[LAK on r2SCAN geometries] β-Ga₂O₃:Mo (C2/m) with [Mo] = 1.6×10²¹ cm⁻³ (4.17% of the Ga sites), periodic neutral impurity centers, 6 O in the first coordination shell, pristine r2SCAN lattice vectors, non-SOC calculation (remark: not checked against measurements): mean energy of the majority-spin Mo d level in the conduction band (above the valence band edge) = 6.83 eV, bottom of the majority-spin Mo d level in the conduction band (above the valence band edge) = 6.48 eV, top of the majority-spin Mo d level in the conduction band (above the valence band edge) = 7.50 eV, filling of the majority-spin Mo d level in the conduction band = 0.0 %, share on Mo of the majority-spin Mo d level in the conduction band = 36 %